| Crystal | Space group | System | Method | Electron effective mass [electron masses] |
|---|---|---|---|---|
| rhombohedral ordered Sc$_{0.75}$In$_{0.25}$N | R-3m | - | GGA-PBEsol | 0.41 |
| delafossite CuInO$_2$ | R-3m | ε$_{biax}$ = +1% in the (10-10) plane | DFT-LDA | 0.45 |